Compound  Space group  Case  Method  Remark  Result  measured
Al2Ga2BAs5  P1, No. 1  P1 ordering, 63% unlike pairs  TASK  -  directional harmonic mean hole mass ⟨1/mh*⟩⁻¹ 0.219 m_0  -
InAu5  P2/m, No. 10  -  SevenNet-l3i5 (machine-learned potential)  -  average volume per atom 18.9 Å^3/atom  -
TiScNa2O4  P2/m, No. 10  -  optPBE-vdW  -  average volume per atom 11.5 Å^3/atom  -
ZnBa2SeO6  Fm-3m, No. 225  -  r2SCAN meta-GGA  -  median energy of optical transitions 7.609 eV  -
TiVNi2Si4  P4/mmm  P4/mmm order with 67% unlike pairs  r2SCAN meta-GGA  -  mean density of states in a window of roughly ±0.4 eV centred on EF 0.527 states/eV per atom; total energy minus that of the P4/mmm configuration in which 33% of pairs are unlike 10.59 meV atom⁻¹  -
In7NAs3P3  R3m, No. 160  -  DFT (PBEsol)  -  average volume per atom 25.1 Å^3/atom  -
PtCo7  P-6m2, No. 187  -  BEEF-vdW  -  mean density of states in a window of roughly ±0.2 eV centred on EF 0.857 states/eV per atom; spin polarization near EF -65.41 %; maximum site-projected spin moment 1.697 μ_B  -
Cs4HClBr2  P2/m, No. 10  -  r2SCAN meta-GGA  -  Hill shear modulus 5.60 GPa; E_VRH 14.44 GPa; Poisson's ratio (Voigt–Reuss–Hill average) 0.290; longitudinal wave speed cL in a polycrystal 2.346 km s⁻¹; speed of sound (shear waves, polycrystal) 1.275 km s⁻¹  -
InZr5  Cmmm, No. 65  -  DFT (PBEsol)  -  density ρ 7.222 g/cm³; average nearest-neighbour interatomic distance 3.104 Å; a 4.405 Å; length of lattice vector b 13.62 Å; lattice parameter c 4.376 Å; average distance from the Zr site to its 12 nearest neighbors 3.141 Å  -
Ni2Co  C2/m, No. 12  -1% axial strain in the [010] direction  PET-OMat-S (machine-learned potential)  -  average volume per atom 10.7 Å^3/atom  -
ZnAgY4  P4/mmm, No. 123  -  SCAN  -  mean density of states in a window of roughly ±0.2 eV centred on EF 1.288 states/eV per atom  -
Rh2SrO6  P-31m, No. 162  -  HSE06 hybrid DFT  doubtful  average volume per atom 13.7 Å^3/atom  -
Nb3TaK4N8  P-4, No. 81  -  DFT (PBEsol)  -  ΔEf -0.92 eV atom⁻¹  -
ordered Y2Si2.5Ge0.5  C2/m, No. 12  +0.5% axial strain in the [001] direction  r2SCAN meta-GGA  -  average volume per atom 20.3 Å^3/atom  -
Ni3CoPt4Mn  Imm2, No. 44  biaxial ε∥ = +2%, (001) plane  r2SCAN meta-GGA  -  average volume per atom 13.6 Å^3/atom  -
CmS2  Fm-3m, No. 225  -  r2SCAN meta-GGA  -  magnetic moment 2.00 μB per atom  -
CdSrGe2As4  P1, No. 1  -  HSE06 hybrid DFT  -  electron effective mass m* 0.12 m_0  -
OsAc2LiSe6  Fm-3m, No. 225  -  DFT (PBEsol)  -  average volume per atom 23.1 Å^3/atom  -
NbHfSrLiO6  F-43m, No. 216  -  DFT (PBEsol)  -  electron effective mass m* 0.49 m_0  -
ZrMoV2N4  P-6m2, No. 187  -  vdW-DF3-opt1  -  average volume per atom 9.8 Å^3/atom  -
ZnAu5Ba  I-4m2, No. 119  -  DFT (PBEsol)  -  ΔEf -0.36 eV atom⁻¹  -
Sc2Sr4C  I41/amd, No. 141  -  DFT (PBEsol)  doubtful: a missing or small moment may come from starting with too little spin, or none  mean density of states in a window of roughly ±0.4 eV centred on EF 2.068 states/eV per atom  -
ZnBa2O3  P-3m1, No. 164  -  PBEsol+D3(BJ)  -  theoretical bandgap 1.97 eV  -
RhCrZr2  Cmmm, No. 65  -  MACE-MPA-0 (machine-learned potential)  -  lowest q = 0 optical phonon frequency ν_opt (minus sign if imaginary) 84.32 cm-1  -
B2 InPd  -  biaxial ε∥ = +3%, (111) plane  vdW-DF-cx  doubtful  average vF 9.645 10⁵ m/s; strain energy per atom 17.89 meV atom⁻¹  -
elpasolite YNaCs2Br6  -  -  PBE0@PBE  -  theoretical minimum direct band gap 6.457 eV  -
SnCu2Zn3O6  P31m  -  r2SCAN meta-GGA  -  ΔEf -1.21 eV atom⁻¹  -
SnZrS4  Imm2, No. 44  -  rev-vdW-DF2  -  average volume per atom 23.4 Å^3/atom  -
In2Se (diindium selenide)  P-3m1, No. 164  -  r2SCAN meta-GGA  -  average volume per atom 27.6 Å^3/atom  -
PbTaC2  P3m1, No. 156  -  r2SCAN meta-GGA  -  mean density of states in a window of roughly ±0.4 eV centred on EF 0.315 states/eV per atom  -
CuAu-type copper indium disulfide  -  -  HSE06 hybrid DFT  -  theoretical bandgap 1.25 eV  CuInS2 (chalcopyrite, I-42d): band gap = 1.5 eV (298 K)
Mg2GeSiO6  Cc, No. 9  -  DFT (PBEsol)  -  lowest q = 0 optical phonon frequency ν_opt (minus sign if imaginary) 131.3 cm-1; average ε∞ 3.164; long-wavelength refractive index n∞ averaged over polarisation directions 1.779  -